{"compound": "ordered CdTe₀.₈₇₅S₀.₁₂₅", "space_group": "F4̄3m, No. 216", "method": "HSE", "computed band gap including spin-orbit coupling [eV]": 1.02}
{"compound": "Hg₃MnS₄", "space_group": "R3m, No. 160", "method": "HSE", "computed band gap including spin-orbit coupling [eV]": 0.90, "density ρ [g/cm^3]": 6.51, "E_hull (compound itself excluded from the hull) [meV atom⁻¹]": 9}
{"compound": "ordered Sr₀.₂₅Ca₀.₇₅MgSi₂O₆", "space_group": "P2, No. 3", "method": "HSE", "computed band gap including spin-orbit coupling [eV]": 6.96}
{"compound": "CsLi₂Sb", "space_group": "Pmmn, No. 59", "system": "temperature: 300, carriers: electrons, doping: 19", "method": "r²SCAN's bands with HSE06's correction to the gap (with spin-orbit coupling)", "computed band gap including spin-orbit coupling [eV]": 1.40}